Calculated properties

PBE0-D3(BJ)//ωB97X-D3(BJ) gives the gas-phase protolysis Ti(CH3)2Cp2 + HCl → Ti(CH3)2CpCl + CpH (remark: the same calculation in ωB97M-V missed its lab check on activation energies; a lower saddle may exist) an enthalpy of activation at 298 K (singlet pathway, from separated reactants) of 124.9 kJ mol⁻¹.

r2SCAN with semicore states predicts that a Zn atom (bonded to 4 O at 1.92 to 2.05 Å) in a-InZnO (In:Zn = 1:5) (non-defective cell, melt-quench realization 5) (remark: such values missed their lab check; a learned potential made the glass) has a ⁶⁷Zn quadrupolar coupling constant C_Q of 17.2 MHz.

r2SCAN ΔSCF on r2SCAN+rVV10 geometries gives a surface O atom (bonded to Mo of the adsorbate; 0.6 Å above the adsorbate-free surface's top heavy atom) beside intact adsorbed MoF6 on hydroxylated wz-ZnO(0001) (5.6 μ-OH nm⁻²) (adsorbed at an areal density of 0.92/nm²) (remark: its lab check passed, but had no case like this; the slab has an unscreened polarization field; partly dissociated, with a bond stretched by over 18%; the slab's own field lowers the top's lines by roughly 0.2 eV against the substrate's; a bond of the surface opens; less sure, as electrons probably drifted into a level that the hole pulls down) an O 1s binding energy (referenced to the vacuum level of the adsorbate-free surface, calibrated to one measured line) of 534.40 eV and an O 1s BE shift from the substrate signal of 1.13 eV.

rev-vdW-DF2 gives (dimethylamino)silane on clean Nb(110) (non-dissociative adsorption, θ = 0.81 nm⁻²) (remark: the same calculation in r2SCAN+rVV10 missed its lab check; at best metastable, as a reacted form is lower in r2SCAN+rVV10) an adsorption energy (negative if bound) of -2.52 eV.

harmonic transition-state theory on RPBE//rev-vdW-DF2 gives the decomposition of surface-bound MoO₂Br₂ to surface-bound MoO₂Br and Br on Mo(321) with 5.4 coadsorbed Al atoms per nm² (surface cell area 1.11 nm²) (remark: it may split as it lands; may be too fast, as any rise to the separated fragments isn't counted) a log10(kf/s⁻¹) at 200 °C of 8.1, a log10(kf/s⁻¹) at 300 °C of 8.9 and a log10(kf/s⁻¹) at 400 °C of 9.5.

r2SCAN+rVV10 on rescaled r2SCAN geometries gives B bound to the Ta vacancy in tantalum disilicide (space group P6₂22) (B coordinated by 4 Si) (remark: not checked against measurements) an interstitial B–vacancy binding energy without zero-point correction (positive = attractive) of 0.68 eV and an Eb(B–vacancy) for interstitial B (positive = bound, incl. r²SCAN ZPE) of 0.68 eV.

r2SCAN+rVV10//rev-vdW-DF2 predicts that the cleavage of SiH₃Cl* into SiH₃* and Cl* on the (111) face of Ni/Si-terminated NiSi predosed with 1.3 iPr-amd per square nanometre (1.54 nm² cell, iPr-amd: N,N'-diisopropylacetamidinate) (remark: the same calculation in rev-vdW-DF2 missed its lab check on clean surfaces' barriers; the clean surface was searched harder than the layer; only an estimate, as no saddle converged; the clean surface's cell may differ in width; it binds differently on the clean surface) has a ΔETS relative to the clean surface (gas-phase reference for both) of -0.54 eV.

ωB97M-V/SMD//B3LYP-D4 gives the aqueous oxidation of the Si-As bond of SiF3-AsH2 (a cluster model of arsenic-doped silicon) by peracetic acid (3 further explicit waters, etchant at 1 mol/L, multistep oxidation) (remark: this method missed its lab check) an Eel(reactant complex) − Eel(separated reactants) of -24.7 kJ mol⁻¹, a ΔE_elec of TS1 (Si–O formation, H transfer) vs. separated reactants of -15.4 kJ mol⁻¹, an Eel(adduct intermediate) − Eel(separated reactants) of -32.1 kJ mol⁻¹, a ZPE-uncorrected electronic energy of TS2 relative to separated reactants, As-O forming, Si-As and O-O breaking plus H transfer of 9.2 kJ mol⁻¹ and an electronic energy ΔE of the product complex referenced to the free reactants of -448.0 kJ mol⁻¹.

HSE06 (relaxed in HSE06) predicts that H at an interstitial site in amorphous In-Zn oxide (In:Zn = 1:2 at. ratio) (156-atom supercell, sample 6, EF at the CBM, referenced to ½H₂) (remark: a learned potential made the glass; the activation energy is too high, to judge by measurements) has a ΔEf(min) + ΔEm(long-range) for charge state +1 of 0.11 eV.

HSE06-D3(BJ)//r2SCAN+rVV10 with a CCSD(T) cluster correction predicts that the reaction O-ZnMe* + NH3 → O-Zn(NH2)* + CH4 (co-reactant's ligand exchange; following O-H* + ZnMe2 → O-ZnMe* + CH4; the grafted Zn is bonded to one O of the surface) on (101) surface of α-cristobalite SiO₂ with 4.9 Q³ silanols per nm² (1.63 nm² supercell) (remark: r2SCAN+rVV10 missed its lab check on barriers) has an activation energy from the adsorbed state of 1.13 eV, an energy of the activated complex with the isolated reactants taken as zero of 0.17 eV, a reverse barrier from an intermediate of 1.52 eV and an overall ΔE‡ including the desorption step (greatest rise from any state to any that follows it) of 1.13 eV.

r2SCAN on r2SCAN+rVV10 geometries predicts that intact adsorbed HCHO on bare (100) face of TiN (adsorbed at an areal density of 0.86/nm²) has a WF after adsorption of 3.28 eV.

r2SCAN+rVV10 predicts that the band of the umbrella of CH3 bonded to Al (2 modes per cell) at the reacting site before the step O-H* + O-AlMe2* → (O)2AlMe* + CH4 (earlier: AlMe3 monomer binds at O-H and loses Me as CH4) on amorphous InGaZnO₄ surface model (OH coverage = 6.9 nm⁻²) (cell area 1.2 nm²) (remark: not checked against measurements; one small patch, and a learned potential made the glass; noisy force constants) has an infrared intensity I⊥ (per cell, field perpendicular to the surface plane) of 12 km/mol.